Computed values

scandium(III) selenide (Sc₂Se₃) (R3̄m) by r2SCAN+rVV10 => highest lattice vibrational frequency 311 cm^-1, frequency of the uppermost LO branch as q → 0 309 cm^-1, phonon band center 167 cm^-1, θ_D (from mean phonon frequency) 320 K, largest gap in the vibrational density of states (VDOS) 24 cm^-1, energy of zero-point lattice vibrations 31.0 meV atom⁻¹
Bi(HSeO₃)(SeO₃) (Cmc2₁), p-type transport by r2SCAN + SOC => max. power factor/τ (T = 300 K) 9.0 ×10¹⁰ W/(m K² s), max. power factor/τ (T = 600 K) 14 ×10¹⁰ W/(m K² s), max. power factor/τ (T = 900 K) 16 ×10¹⁰ W/(m K² s)
Bi₂TiO₅ (Cmc2₁) by r²SCAN => root-mean-square displacement of Bi along one axis at 0 K 0.033 Å, root-mean-square displacement of Ti along one axis at 0 K 0.040 Å, root-mean-square displacement of O along one axis at 0 K 0.065 Å
Cu₂ZrF₈ (I222) by r2SCAN and HSE06 => largest squared electromechanical coupling factor for thickness-shear vibration 0.2 %, maximum e_31,f of a clamped film 0.09 C/m², maximum piezoelectric energy-harvesting figure of merit (FOM) 0.12 GPa
monoclinic Sr₂ScSbO₆, free carriers (electrons) by r2SCAN + SOC => max. power factor/τ (T = 300 K) 9.1 ×10¹⁰ W/(m K² s), max. power factor/τ (T = 600 K) 26 ×10¹⁰ W/(m K² s), max. power factor/τ (T = 900 K) 45 ×10¹⁰ W/(m K² s)
BaCu₂SiSeS₃ (P1) by r²SCAN => heat capacity per unit mass at constant volume and 298 K 0.385 J g⁻¹ K⁻¹
La₃Ni (Pnma), Ni 2p XPS peak, reference: NiAl, in space group 221 by r²SCAN => core-level binding energy referenced to the Fermi level 852.61 eV, core-level shift (CLS) -0.19 eV, initial-state contribution to the binding energy shift -0.09 eV, final-state contribution to the core-level shift -0.10 eV
BiSbTe₃ (R3m) by r2SCAN+rVV10 => phonon free energy at 50 K 14 meV atom⁻¹, phonon free energy at 100 K 4 meV atom⁻¹, phonon free energy at 200 K -30 meV atom⁻¹, phonon free energy at 298 K -76 meV atom⁻¹, phonon free energy at 600 K -262 meV atom⁻¹, phonon free energy at 1000 K -569 meV atom⁻¹
CoGeS (P2₁/c) by r2SCAN + SOC (remark: The undoped crystal's own electrons and holes change the coefficient by 10 μV/K or more up to 10¹⁸ per cm³ at 300 K, up to 10²⁰ at 600 K and up to 10²⁰ at 900 K, and the second set's often at heavier doping and lower temperature too. Those values hang on the gap, and on giving electrons and holes the same relaxation time. r2SCAN usually makes a gap too narrow. HSE06 gives these bands a gap of 0.39 eV) => largest principal value of the undoped σ/τ tensor at 300 K 0.11 ×10¹⁸ per Ω m s, largest principal value of the undoped σ/τ tensor at 600 K 2.5 ×10¹⁸ per Ω m s, largest principal value of the undoped σ/τ tensor at 900 K 8.5 ×10¹⁸ per Ω m s, second-largest eigenvalue of the σ/τ tensor at zero doping and 300 K 0.088 ×10¹⁸ per Ω m s, second-largest eigenvalue of the σ/τ tensor at zero doping and 600 K 1.7 ×10¹⁸ per Ω m s, second-largest eigenvalue of the σ/τ tensor at zero doping and 900 K 5.4 ×10¹⁸ per Ω m s
Sr₂CaSb₂ (P3̄m1) by r2SCAN and r2SCAN+rVV10 => highest polar longitudinal optical phonon frequency 177 cm^-1
Sn4TeS3 (Pm) by r2SCAN+rVV10 and r2SCAN => elastic modulus c44 20.0 GPa, elastic modulus c55 20.8 GPa, elastic modulus c66 37.6 GPa, elastic modulus c15 -0.9 GPa, elastic modulus c25 -0.2 GPa, elastic modulus c35 -0.2 GPa
RBBF (RbBe₂(BO₃)F₂) (R32), absolute temperature 300 K by r²SCAN => 50% thermal conductivity accumulation frequency 265 cm^-1, 90% thermal conductivity accumulation frequency 577 cm^-1
Y3HfN4 (Cmmm) by r²SCAN => D(E_F) with spin-orbit interaction 0.14 per eV per atom, cohesive energy including spin-orbit coupling 6.65 eV/atom
Mg₂Ga (P6̄2c) by r²SCAN => ⟨v_F²⟩^(1/2) 0.67 ×10⁶ m/s, electron–phonon coupling-weighted log-average phonon energy ħω_log 11 meV, coupling-weighted RMS phonon energy 17 meV, λ⟨ω²⟩ 140 meV², phonon energy ħω where cumulative λ(ω) reaches λ/2 12 meV, maximum phonon energy 35 meV
KNdTe₄ (P4/nbm) by r2SCAN+rVV10 => 298 K rms displacement ⟨u_c²⟩^(1/2) of potassium atoms 0.135 Å, √⟨u_⊥c²⟩ of K at 298 K 0.164 Å, 298 K rms displacement ⟨u_c²⟩^(1/2) of neodymium atoms 0.128 Å, √⟨u_⊥c²⟩ of Nd at 298 K 0.101 Å, 298 K rms displacement ⟨u_c²⟩^(1/2) of tellurium atoms 0.135 Å, √⟨u_⊥c²⟩ of Te at 298 K 0.112 Å
marcasite-type FeP2 (Pnnm), at 300 K by r²SCAN => cubic force at classical thermal amplitudes (% of harmonic) 11, percentage contribution of four-phonon processes to the scattering of heat-carrying phonons 6, percentage of lattice thermal conductivity from wave-like tunnelling 0.00